Calculated properties

S at the Σ3 (111)[1-10] symmetric tilt grain boundary in fcc Rh (one solute atom per 0.75 nm²) was studied in RPBE (remark: only its sign in r2SCAN was checked against measurements), where its Rice-Wang change in the work of separation per solute atom (negative if embrittling) (solute left where the cleavage finds it) equals -2.06 eV. Within r2SCAN meta-GGA, interstitial N at the metastable form of the coincidence interface of Al-terminated θ-CuAl2(001) with Ta-terminated WC-type TaN(0001) (one solute atom per 1.08 nm², matched at 3:15 surface cells, rotated by 15°, TaN strained by 0.1% and -3.7%) (remark: this method missed its lab check; an idealized interface, with no sites tried inside the TaN; the clean interface may be only metastable; the host has moments that may be an artifact; the conductor would break within itself first; the fracture surfaces are metastable) is found to have a Rice-Wang change in the work of separation per solute atom (negative if embrittling) (solute on the CuAl2 fracture surface) of 0.27 eV and a change in the work of separation per area (solute on the CuAl2 fracture surface) of 0.04 J/m². Within RPBE, Cu_Si at the (114)[1$\bar{1}$0] symmetric tilt grain boundary in C11b WSi$_{2}$ (one solute atom per 0.82 nm²) (remark: not checked against measurements) is found to have a Rice-Wang change in the work of separation per solute atom (negative if embrittling) (solute left where the cleavage finds it) of 0.66 eV. P_Mo at the (112)[1$\bar{1}$0] symmetric tilt grain boundary in C11b MoSi$_{2}$ (one solute atom per 0.82 nm²) was studied in RPBE (remark: not checked against measurements), where its Rice-Wang change in the work of separation per solute atom (negative if embrittling) (solute at its most stable site on either fracture surface) equals -1.94 eV. sulfur at the Σ5 (210)[001] symmetric tilt grain boundary in fcc iridium (one solute atom per 0.83 nm²) was studied in RPBE (remark: only its sign in r2SCAN was checked against measurements; the fracture surfaces are metastable), where its Rice-Wang change in the work of separation per solute atom (negative if embrittling) (solute at its most stable site on either fracture surface) equals -3.37 eV. Within r2SCAN meta-GGA, interstitial C at the coincidence interface of Si-terminated CoSi2(111) with bcc Ta(110) (one solute atom per 1.22 nm², matched at 5:8 surface cells, rotated by 24.7°, Ta strained by 0.5% and -1.5%) (remark: this method missed its lab check; an idealized interface, with no sites tried inside the Ta; the conductor would break within itself first) is found to have a Rice-Wang change in the work of separation per solute atom (negative if embrittling) (solute on the Ta fracture surface) of -0.75 eV and a change in the work of separation per area (solute on the Ta fracture surface) of -0.10 J/m². S substituting for Co at the coincidence interface of Si-terminated CoSi2(111) with Si-terminated 3C-SiC(111) (one solute atom per 1.10 nm², matched at 9:13 surface cells, rotated by 13.9°, SiC strained by 1.5% and 1.5%) was studied in RPBE (remark: the same calculation in r2SCAN missed its lab check; an idealized interface, with no sites tried inside the SiC), where its Rice-Wang change in the work of separation per solute atom (negative if embrittling) (solute on the CoSi2 fracture surface) equals -1.63 eV. Within DFT (PBEsol), aluminum at the Σ13 (431)[$\bar{1}$11] symmetric tilt boundary of body-centered cubic Mo (one solute atom per 1.01 nm²) (remark: only its sign in r2SCAN was checked against measurements) is found to have a Rice-Wang change in the work of separation per solute atom (negative if embrittling) (solute at its most stable site on either fracture surface) of -0.87 eV. Within RPBE, interstitial H at the coincidence interface of RuAl(110) with Ta-terminated WC-type TaN(0001) (one solute atom per 1.51 nm², matched at 6:10 surface cells, rotated by 24.7°, TaN strained by 1.6% and -0.5%) (remark: the same calculation in r2SCAN missed its lab check; an idealized interface, with no sites tried inside the TaN; the conductor would break within itself first) is found to have a Rice-Wang change in the work of separation per solute atom (negative if embrittling) (solute on the TaN fracture surface) of -1.30 eV. Within DFT (PBEsol), Ti_Al at the Σ3 (111)[1$\bar{1}$0] STGB in CsCl-type NiAl (one solute atom per 0.57 nm²) (remark: not checked against measurements) is found to have a Rice-Wang change in the work of separation per solute atom (negative if embrittling) (solute at its most stable site on either fracture surface) of -0.05 eV. the W atom at the [1$\bar{2}$10]-axis symmetric tilt grain boundary on the (20$\bar{2}$1) plane of hcp Ru (one solute atom per 0.72 nm²) was studied in r2SCAN meta-GGA (remark: only its sign was checked against measurements; the host has moments that may be an artifact), where its Rice-Wang change in the work of separation per solute atom (negative if embrittling) (solute left where the cleavage finds it) equals 0.33 eV and its change in the work of separation per area (solute left where the cleavage finds it) equals 0.07 J/m². magnesium substituted for copper at the (101)[010] symmetrical tilt grain boundary in theta-CuAl$_{2}$ (one solute atom per 0.92 nm²) was studied in DFT (PBEsol) (remark: not checked against measurements; a lower structure of the clean boundary exists), where its Rice-Wang change in the work of separation per solute atom (negative if embrittling) (solute at its most stable site on either fracture surface) equals -1.31 eV. Zn at the CSL interface of Cu(111) with two graphene layers (one solute atom per 0.66 nm², matched at 12:13 surface cells, rotated by 16.1°, graphene strained by -1.5% and -1.5%) was studied in r2SCAN+rVV10 (remark: the same calculation in r2SCAN missed its lab check; an idealized interface, with no sites tried inside the graphene), where its Rice-Wang change in the work of separation per solute atom (negative if embrittling) (solute on the Cu fracture surface) equals -0.06 eV and its change in the work of separation per area (solute on the Cu fracture surface) equals -0.01 J/m². silver at the coincidence-lattice interface of copper (111) with the tantalum-terminated (0001) face of WC-type TaN (one solute atom per 0.66 nm², matched at 4:3 surface cells, rotated by 30°, TaN strained by -0.6% and -0.6%) was studied in DFT (PBEsol) (remark: the same calculation in r2SCAN missed its lab check; an idealized interface, with no sites tried inside the TaN; the conductor would break within itself first), where its Rice-Wang change in the work of separation per solute atom (negative if embrittling) (solute on the Cu fracture surface) equals -0.52 eV. tungsten solute at the Σ11[1$\bar{1}$0](113) symmetrical tilt grain boundary in face-centered cubic copper (one solute atom per 0.85 nm²) was studied in r2SCAN meta-GGA (remark: only its sign was checked against measurements), where its Rice-Wang change in the work of separation per solute atom (negative if embrittling) (solute at its most stable site on either fracture surface) equals -0.07 eV and its change in the work of separation per area (solute at its most stable site on either fracture surface) equals -0.01 J/m². C interstitial at the coincidence-site-lattice interface between tetragonal WSi$_{2}$(110) and Ti-terminated TiN(111) (one solute atom per 0.71 nm², matched at 4:9 surface cells, rotated by 0.2°, TiN strained by 1.2% and 0.4%) was studied in r2SCAN meta-GGA (remark: this method missed its lab check; an idealized interface, with no sites tried inside the TiN; the conductor would break within itself first), where its Rice-Wang change in the work of separation per solute atom (negative if embrittling) (solute on the WSi2 fracture surface) equals -0.87 eV and its change in the work of separation per area (solute on the WSi2 fracture surface) equals -0.20 J/m².